Computed values

VSrF6 (No. 166) ((11-20) plane strained biaxially by +1%) was studied in HSE06, where its a equals 7.223 Å, its c-axis lattice parameter equals 6.992 Å, its density ρ equals 4.043 g cm⁻³, its nearest-neighbor distance averaged over all atoms equals 1.930 Å, its smallest first-neighbour distance of fluorine equals 1.803 Å and its d_max from F to its first coordination shell equals 1.850 Å.
Within LDA, MgScAuPt (P4mm) is found to have a formation energy from the elements of -0.92 eV atom⁻¹.
Sc2AlN3 (Pmmm) was studied in r2SCAN, where its cell volume per atom equals 10.5 A^3/atom.
Ge2Si3C2 (No. 160) (under 4 GPa) was studied in r2SCAN (remark: without LO-TO splitting), where its maximum zone-center phonon frequency (no LO-TO splitting) equals 797 1/cm.
B3P2Sb (No. 115) was studied in r2SCAN, where its a equals 3.371 Å, its c-axis lattice parameter equals 14.41 Å, its density ρ equals 4.384 g cm⁻³ and its nearest-neighbor distance averaged over all atoms equals 2.050 Å.
L12 TiNi3 (Pm-3m) was studied in EAM (force field), where its lowest ω_opt(Γ) (< 0 if imaginary) equals 172.7 1/cm.
Cr3Si (No. 225) (-0.8% axial strain in the [001] direction) was studied in SevenNet-0 (machine-learned potential) (remark: without LO-TO splitting), where its maximum zone-center phonon frequency (no LO-TO splitting) equals 320 1/cm.
Within r2SCAN, Bi2GeO5 (No. 36) ((001) plane strained biaxially by +1%) is found to have a strain energy of 1.620 meV atom⁻¹ and a mean in-plane stress σ_∥ (positive = tensile) of 1.746 GPa.
Mg2SiTe4 (No. 121) was studied in r2SCAN (remark: without LO-TO splitting), where its maximum zone-center phonon frequency (no LO-TO splitting) equals 365 1/cm.
Within PET-OMAD-S (machine-learned potential), Rh2TiHfAs2 (No. 115) is found to have a cell volume per atom of 17.3 A^3/atom.
AlCu2BS4 (No. 82) was studied in PBEsol, where its lowest ω_opt(Γ) (< 0 if imaginary) equals 89.80 1/cm.
MnAu2Ga (Fm-3m) was studied in LDA, where its near-Fermi-level density of states (DOS, window half-width ≈ 0.2 eV) equals 0.433 states/eV per atom, its mean magnitude of the group velocity on the Fermi surface equals 7.416 10⁵ m/s, its DOS spin polarization near E_F equals -17.28 % and its highest spin moment of any atom equals 3.679 Bohr magnetons.
HfNbGaC (P-3m1) was studied in optB88-vdW, where its cell volume per atom equals 15.4 A^3/atom.
C9Si (No. 160) was studied in HSE06, where its cell volume per atom equals 6.5 A^3/atom.
CoTa4Si (No. 97) (+0.8% axial strain in the [110] direction) was studied in HSE06, where its near-Fermi-level density of states (DOS, window half-width ≈ 0.2 eV) equals 0.720 states/eV per atom, its strain energy equals 1.049 meV atom⁻¹ and its σ (uniaxial, tension positive) equals 2.555 GPa.
Within HSE06+BSE, CaAg2GeCl6 (No. 146) is found to have an E_b^exc of the direct-exciton ground state of 0.968 eV, a lowest dipole-allowed exciton energy of 3.586 eV and a RI at 589 nm (incl. excitons) of 2.110.
Within PET-MAD-S 1.6 (machine-learned potential), SrCaNCl (P63mc) is found to have an elastic modulus C44 of 30.92 GPa, a Voigt-Reuss-Hill Poisson ratio ν_VRH of 0.229, a longitudinal sound velocity v_l (polycrystalline) of 5.452 km/s, a polycrystalline shear wave velocity of 3.233 km/s and a Debye temperature from elastic constants of 385.8 K.
Within PBEsol, CaIrNiP2 (I-4m2) is found to have a near-Fermi-level density of states (DOS, window half-width ≈ 0.2 eV) of 0.612 states/eV per atom, an elastic modulus C11 of 227.5 GPa, an elastic modulus C12 of 65.21 GPa, an elastic modulus C13 of 105.9 GPa, an elastic modulus C33 of 246.6 GPa and an elastic modulus C44 of 78.91 GPa.
Within r2SCAN, CaPb4Se3S2 (Cm) is found to have a largest normal-mode wavenumber at the simulation cell's Brillouin-zone center of 205.0 1/cm and a CaPb4S5–CaPb4Se5 mixing energy (I4/m endmembers as reference) of 7.012 meV atom⁻¹.
Within SCAN0, Pb2BeMgAs4 (No. 82) is found to have a calculated minimum direct band gap of 0.977 eV.
Within r2SCAN, Ni5Cu (P4/mmm) (on the lattice of Ni5Ag) is found to have a nearest-neighbor distance averaged over all atoms of 2.512 Å and an average distance from the Cu site to its 12 nearest neighbors of 2.580 Å.
SnGeS2 (No. 6) was studied in r²SCAN0+SOC, where its calculated bandgap energy equals 1.09 eV.
Si4GeSn3 (No. 35) was studied in LDA (remark: without LO-TO splitting), where its maximum zone-center phonon frequency (no LO-TO splitting) equals 436 1/cm.
Within PBEsol+D3(BJ), ZnSiS3 (No. 148) is found to have a cell volume per atom of 16.3 A^3/atom.